Si, substitutional platinum impurity (PtSi), charge -1, spin 1/2, about C1 symmetry, nucleus: Si with 4 Si at 2.35 to 2.38 Å, 3.76 Å from the atom with the most spin by hybrid DFT (HSE06) (remark: not the lowest state that a search found; the ground state is unsure; rough, as it's sensitive to the k-mesh; the isotropic part lacks core polarization) => isotropic HFCC of ²⁹Si -28.6 MHz, ²⁹Si anisotropic hyperfine parameter b (with A∥ = a + 2b) -3.17 MHz
4H-SiC, vacancy-nitrogen pair (VSi–NC), 4H polytype, charge -1, spin 1, on the hexagonal site of C and the quasi-cubic site of Si, about Cs symmetry, nucleus: Si with 4 C at 1.82 to 1.90 Å, 1.82 Å from the atom with the most spin, mean of 2 alike, the lower in isotropic coupling's size of 2 such by DD-PBE0 on HSE06 geometries (remark: the isotropic part lacks core polarization) => isotropic HFCC of ²⁹Si 12.5 MHz, ²⁹Si anisotropic hyperfine parameter b (with A∥ = a + 2b) 0.09 MHz